| compound | functional | reactant Te-O distance to the leaving group [Å] | sum of Wiberg-Mayer bond orders to the leaving ligand | relaxed force constant of the bond that breaks [N/m] | Bader charge of the leaving ligand in the reactant [e] | D_e to unrelaxed fragments [kJ/mol] |
|---|---|---|---|---|---|---|
| gas-phase reaction TeH(OtBu) → TeH + OtBu | PBE0-D3(BJ) | 1.958 | 0.82 | 308 | -0.54 | 235 |
| gas-phase reaction TeMe(OMe) → TeMe + OMe | PBE0-D3(BJ) | 1.962 | 0.81 | 312 | -0.57 | 238 |